Computed values

Au₂ZnSiS₃Se in Cm by r²SCAN → mean distance from the Zn site to its 3 nearest neighbours 2.361 Å